crystal; space group; system; theory; remark; result
tetragonal TaMo8; I4/mmm; at 1.5 GPa; DFT (r2SCAN); -; electronic density of states near the Fermi level (within about 0.2 eV) 0.482 states/eV per atom
orthorhombic ordered Sn0.6Si0.4; Imm2; +1% uniaxial strain along [010]; DFT (PBEsol); -; "electronic density of states near the Fermi level (within about 0.2 eV) 0.074 states/eV per atom; energy difference ΔE with respect to the unstrained lattice 0.693 meV/atom; uniaxial tensile stress (negative in compression) 0.809 GPa"
trigonal V2PdCuS4; P-3m1; -; TM; -; electronic density of states near the Fermi level (within about 0.2 eV) 0.408 states/eV per atom
hexagonal YScPt4Al2; P-6m2; -; DFT-LDA; -; electronic density of states near the Fermi level (within about 0.2 eV) 0.530 states/eV per atom
hexagonal Zr6Ga2P; P-62m; -; AM05; -; electronic density of states near the Fermi level (within about 0.2 eV) 0.958 states/eV per atom
tetragonal V3Mo5; P4/mmm; at 16 GPa; DFT (r2SCAN); doubtful: the average over energy may be far from the value at the Fermi level itself, and can even change the other way; electronic density of states near the Fermi level (within about 0.2 eV) 0.511 states/eV per atom
tetragonal HfZr2Cu; P4/mmm; +0.8% biaxial strain in the (001) plane; optB88-vdW; -; "electronic density of states near the Fermi level (within about 0.2 eV) 0.864 states/eV per atom; Fermi-surface average of vF 2.942 10⁵ m/s; energy difference ΔE with respect to the unstrained lattice 1.258 meV/atom; mean in-plane stress (negative in compression) 1.028 GPa"
orthorhombic TiMoN; Pmn21; -; HISS; -; electronic density of states near the Fermi level (within about 0.2 eV) 0.384 states/eV per atom
Zr2O; P-3m1; -; DFT (r2SCAN); -; "electronic density of states near the Fermi level (within about 0.2 eV) 0.278 states/eV per atom; Fermi-surface average of vF 5.977 10⁵ m/s; directionally averaged bare plasma frequency 4.244 eV; basal-plane Drude plasma energy ħω_p 3.422 eV; Drude plasma frequency for light polarized along c 5.534 eV; directionally averaged resistivity–mean free path product 17.67 10⁻¹⁶ Ω m²"
tetragonal WPtRh; I4mm; -; DFT (r2SCAN); -; "electronic density of states near the Fermi level (within about 0.2 eV) 0.699 states/eV per atom; Fermi-surface average of vF 5.358 10⁵ m/s; directionally averaged bare plasma frequency 6.628 eV; basal-plane Drude plasma energy ħω_p 7.696 eV; directionally averaged resistivity–mean free path product 7.022 10⁻¹⁶ Ω m²; product of resistivity and electron mean free path in the ab plane 5.380 10⁻¹⁶ Ω m²"
trigonal MgZn2Te3; P-3m1; -; DFT (PBEsol); -; "electronic density of states near the Fermi level (within about 0.2 eV) 0.409 states/eV per atom; G_Hill 24.34 GPa; Young's modulus E in the Hill approximation 64.12 GPa; single-crystal elastic constant C11 87.49 GPa; single-crystal elastic constant C12 43.75 GPa; single-crystal elastic constant C13 43.82 GPa"
rhombohedral PdPt2Bi2; R-3m; -; DFT (PBEsol); -; "electronic density of states near the Fermi level (within about 0.2 eV) 0.424 states/eV per atom; G_Hill 29.42 GPa; Young's modulus E in the Hill approximation 81.97 GPa; single-crystal elastic constant C11 159.8 GPa; single-crystal elastic constant C12 122.1 GPa; single-crystal elastic constant C13 103.3 GPa"
cubic AlTe (aluminum monotelluride); Fm-3m; on the lattice of GaTe; rVV10; -; "electronic density of states near the Fermi level (within about 0.2 eV) 0.492 states/eV per atom; Fermi-surface average of vF 9.010 10⁵ m/s"
trigonal Zr3C2; P-3m1; -; DFT (r2SCAN); -; "electronic density of states near the Fermi level (within about 0.2 eV) 0.515 states/eV per atom; directionally averaged bare plasma frequency 3.428 eV; basal-plane Drude plasma energy ħω_p 3.826 eV; Drude plasma frequency for light polarized along c 2.446 eV; directionally averaged resistivity–mean free path product 16.31 10⁻¹⁶ Ω m²; product of resistivity and electron mean free path in the ab plane 13.06 10⁻¹⁶ Ω m²"
Ti2TaB6; P6/mmm; -; DFT (r2SCAN); -; electronic density of states near the Fermi level (within about 0.2 eV) 0.210 states/eV per atom
hexagonal ScPt2Ga; P63/mmc; -; DFT (PBEsol); -; "electronic density of states near the Fermi level (within about 0.2 eV) 0.566 states/eV per atom; G_Hill 49.90 GPa; Young's modulus E in the Hill approximation 136.2 GPa; single-crystal elastic constant C11 240.7 GPa; single-crystal elastic constant C12 155.4 GPa; single-crystal elastic constant C13 116.5 GPa"
trigonal ZrMoGeS6; P3m1; -; MVS; -; electronic density of states near the Fermi level (within about 0.2 eV) 0.187 states/eV per atom
tetragonal CuTaN2 (copper tantalum nitride); P4/mmm; -; rMS-RPBEl; -; "electronic density of states near the Fermi level (within about 0.2 eV) 0.404 states/eV per atom; Fermi-surface average of vF 5.842 10⁵ m/s"
tetragonal CaPt3Ga4; P4/mmm; -; hybrid DFT (HSE06); -; "electronic density of states near the Fermi level (within about 0.2 eV) 0.369 states/eV per atom; G_Hill 13.49 GPa; Young's modulus E in the Hill approximation 38.80 GPa; single-crystal elastic constant C11 114.6 GPa; single-crystal elastic constant C12 88.21 GPa; single-crystal elastic constant C13 112.2 GPa"
cubic Li3PTe4; I-43m; -; DFT (PBEsol); -; "electronic density of states near the Fermi level (within about 0.2 eV) 0.183 states/eV per atom; single-crystal elastic constant C11 23.45 GPa; single-crystal elastic constant C12 27.34 GPa; single-crystal elastic constant C44 -6.97 GPa"
tetragonal ScInBiO2; I4mm; +2.4% biaxial strain in the (001) plane; hybrid DFT (HSE06); -; "electronic density of states near the Fermi level (within about 0.2 eV) 0.170 states/eV per atom; energy difference ΔE with respect to the unstrained lattice 12.60 meV/atom; mean in-plane stress (negative in compression) 4.360 GPa"
hexagonal Zr2N2Te; P63/mmc; -1% biaxial strain in the (0001) plane; DFT (r2SCAN); -; "electronic density of states near the Fermi level (within about 0.2 eV) 0.099 states/eV per atom; energy difference ΔE with respect to the unstrained lattice 3.178 meV/atom; mean in-plane stress (negative in compression) -3.055 GPa"
hexagonal YAgGe; P63mc; -; DFT (r2SCAN); -; electronic density of states near the Fermi level (within about 0.2 eV) 0.116 states/eV per atom
tetragonal MgFePt2; P4/mmm; -0.5% biaxial strain in the (001) plane; DFT (PBEsol); -; "electronic density of states near the Fermi level (within about 0.2 eV) 0.515 states/eV per atom; Fermi-surface average of vF 5.218 10⁵ m/s; near-EF spin polarization -41.52 %; largest on-site spin moment 2.969 μ_B; energy difference ΔE with respect to the unstrained lattice 0.693 meV/atom; mean in-plane stress (negative in compression) -1.262 GPa"
tetragonal BaTeSe2; P4mm; -; BEEF-vdW; doubtful: the k-points may have missed a band edge, or a crossing of bands; electronic density of states near the Fermi level (within about 0.2 eV) 0.032 states/eV per atom
triclinic HgTlF6; P-1; -; rVV10; -; "electronic density of states near the Fermi level (within about 0.2 eV) 0.622 states/eV per atom; G_Hill 9.20 GPa; Young's modulus E in the Hill approximation 25.06 GPa; ν_VRH 0.361"
K3NaN4Br2; Cm; -; BEEF-vdW; -; electronic density of states near the Fermi level (within about 0.2 eV) 0.606 states/eV per atom
tetragonal VPd2Au; P4/mmm; +1.5% uniaxial strain along [100]; AM05; -; "electronic density of states near the Fermi level (within about 0.2 eV) 0.879 states/eV per atom; Fermi-surface average of vF 4.092 10⁵ m/s"
trigonal Al2Si; P-3m1; -; rVV10; -; "electronic density of states near the Fermi level (within about 0.2 eV) 0.362 states/eV per atom; Fermi-surface average of vF 10.11 10⁵ m/s"
tetragonal Ru2Al3; I4/mmm; -2% uniaxial strain along [100]; DFT (PBEsol); -; "electronic density of states near the Fermi level (within about 0.2 eV) 0.298 states/eV per atom; energy difference ΔE with respect to the unstrained lattice 4.748 meV/atom; uniaxial tensile stress (negative in compression) -5.616 GPa"
tetragonal NiCo2In3; P4/mmm; -; DFT (r2SCAN); -; "electronic density of states near the Fermi level (within about 0.2 eV) 0.487 states/eV per atom; near-EF spin polarization -20.62 %; largest on-site spin moment 1.068 μ_B"
trigonal SrLaAg2Sn2; P-3m1; -; optB86b-vdW; -; electronic density of states near the Fermi level (within about 0.2 eV) 0.491 states/eV per atom